First-principles data

## AlIrSr2 [P-6m2, No. 187]
r2SCAN meta-GGA results
mass per unit volume: 4.78 g/cm3
cohesive energy Ec: 4.05 eV atom⁻¹
electronic density of states at the Fermi level N(EF): 0.628 per eV per atom

## ordered In0.5Ga0.5S [P21/m, No. 11]
r2SCAN+rVV10 results
mass per unit volume: 4.32 g/cm3
energy relative to the most stable decomposition products: 27 meV atom⁻¹
cohesive energy Ec: 3.67 eV atom⁻¹